formula & symmetry & case & method & remark & result \\
\hline
TiSn4S2Se8 & No. 156 & neutral S-on-Se antisite defect (site 4 of 8), 45-atom host supercell & HSE06+D3 & - & theoretical widest DOS gap near the Fermi level EF 0.788 eV; theoretical gap between the highest occupied and lowest unoccupied levels 0.788 eV \\
BaAu3Bi3 & No. 176 & neutral Ba-on-Bi antisite defect, 28-atom simulation cell, with respect to the elemental phases & r2SCAN+D3(BJ)-ATM & doubtful: it includes the strain energy of another functional's geometry & E_form -2.01 eV \\
(100) Cu2Ru3O8 surface & No. 12 & 9.4 Å thick layer & PBEsol & - & density of states within about 0.2 eV of the Fermi energy 0.674 states/eV per atom; spin polarisation near the Fermi level -25.15 %; largest atomic spin magnetic moment 0.719 μ_B \\
ScNbPd14 & No. 123 & Cd substitutional on Pd (site 2 of 5), substituted fraction x = 1/28 & r2SCAN+SOC & - & density of states within about 0.4 eV of the Fermi energy 0.859 states/eV per atom \\